Simulation summary

Crystal	Case	Theory	Remark	Result
sapphire (alumina)	pair made of a Zn substitutional on Al and a N substitutional on O (Zn$_\text{Al}$–N$_\text{O}$), charge 0, spin 1, about C1 symmetry, nucleus: Zn with 5 O at 1.91 to 2.22 Å and 1 N at 2.28 Å, part of the defect, 2.28 Å from the atom with the most spin	PBEsol on HSE06 geometries	-	⁶⁷Zn electric quadrupole coupling e²qQ/h 22.7 MHz; integrated spin magnetization in the atom's Voronoi volume 0.065 electrons
first reaction intermediate formed when HF breaks the Zr-O bond of Zr(OH)$_{3}$-OZr(OH)$_{3}$ (a model cluster for ZrO$_{2}$) in water	2 further explicit waters, etchant at 1 mol/L, a path on which the metal first binds the new group; at this point: with the bond whole and a new group other than water on the metal	ωB97M-V/SMD//B3LYP-D4	-	Zr–O(leaving group) Wiberg bond index 0.90; central Zr atomic charge (IAO) 1.74 e; IAO partial charge of the leaving oxygen atom -0.83 e; Wiberg bond index of the newly formed Zr–F bond 0.62
pre-reaction complex of the gas-phase protolysis AlH(CH$_{3}$)$_{2}$ + PH$_{3}$ → Al(CH$_{3}$)$_{2}$(PH$_{2}$) + H$_{2}$	S = 0	ωB97X-D3(BJ)	-	length of the Al–H bond that is cleaved in the reaction 1.61 Å; Mayer bond order (MBO) of the Al–H bond cleaved during the reaction 0.94; length of the H–P bond that is cleaved in the reaction 1.41 Å; Mayer bond order (MBO) of the H–P bond cleaved during the reaction 0.96; Al–P distance (bond formed in the reaction) 2.54 Å; bond order (Mayer) of the Al–P bond formed on going from reactants to products 0.42
Ru(10-10) with 1.1 O per nm² on its terrace	etch step *Ru + *O → RuO(g) (the Ru is an adatom, and takes O from the terrace), 0.92 nm² cell	RPBE//r2SCAN+rVV10	not checked against measurements; a structure isn't fully relaxed; its electronic state is in doubt; r2SCAN+rVV10's magnetism here may be an artefact; the open-shell product is less sure	desorption energy (E$_{des}$) of the gas-phase product 5.22 eV
MgO(100) (clean surface)	F atom (bonded to C; F-C 1.37 Å; one of 3 alike) of intact adsorbed hexafluoroacetylacetone (enol), θ = 0.71 nm⁻²	r2SCAN ΔSCF on r2SCAN+rVV10 geometries	not checked against measurements; at best metastable, as a reacted form is lower; a bond of the surface opens	F 1s binding energy shift with respect to F bonded to C in Hhfac vapor, average of 3 like atoms -2.35 eV; initial-state part of the F 1s shift (relative to F bonded to C in gaseous Hhfac, a mean over 3 such atoms) -1.20 eV; final-state (screening) part of the F 1s shift (relative to F bonded to C in gaseous Hhfac, a mean over 3 such atoms) -1.15 eV
rutile TiO2 with 1 V for Ti and 1 N for O in 16 formula units	lowest arrangement found, stress-free, space group Cm, the ideal rutile cell's axes a ≤ b	PBEsol	not checked against measurements; the cell is polar, so this may be a frozen ferroelectric's response; undoped rutile TiO2 comes out much too soft; includes local shifts around the defects	P$_{ionic}$ from formal oxidation states 17.6 μC/cm2
single adsorbed aluminum atom on (0001)-oriented titanium strained 1.5% in biaxial tension	-	r2SCAN+rVV10	not checked against measurements	lowest hopping diffusion barrier 0.008 eV
intermediate in the aqueous cleavage of the Si-N bond of Si(NHSiH$_{3}$)(NH$_{2}$)$_{2}$-NH$_{2}$ (a cluster model of silicon nitride) by H$_{2}$PO$_{4}$⁻	3 further explicit waters, etchant at 1 mol/L, associative path; at this point: adduct	B3LYP-D4/C-PCM	-	r(Si–N_leaving) 2.057 Å; d(Si–O) of the new bond 1.772 Å; angle between the newly formed bond and the leaving-group bond 178 degrees